With PBEsol, we obtain for a neutral carbon-on-nitrogen antisite defect (site 2 of 2) in a sheet of ZnB2C8N8 (19-site supercell) (remark: doubtful) an ionization potential (IP) of 9.42 eV.